Calculated properties

Task: estimate the LAK on r2SCAN geometries result for an O atom (bonded to 2 Ga and 1 Zn; 3.54 Å from the defect) at interstitial H (charge +1; as a hydroxyl; nearest metals Zn at 2.2 Å, Zn at 2.4 Å, In at 2.5 Å, Ga at 2.7 Å and Ga at 2.8 Å) in amorphous form of InGaZnO4 (remark: such values missed their lab check; a learned potential made the glass; the sign means little, as η is near 1).
Answer: ¹⁷O C_Q 3.66 MHz

Q: What does HSE06 on r2SCAN geometries give for an O atom (bonded to 2 In and 2 Zn; to 3 In and 1 Zn without the defect; 3.79 Å from the defect) at interstitial H (charge +1; as a hydroxyl; nearest metals Zn at 2.2 Å, Zn at 2.4 Å, Zn at 2.5 Å, In at 2.6 Å and In at 2.7 Å) in a-InZnO (In:Zn = 1:1) (remark: such values missed their lab check; a learned potential made the glass; includes a lasting rearrangement of the glass; the sign means little, as η is near 1)?
A: The ¹⁷O C_Q is -1.94 MHz.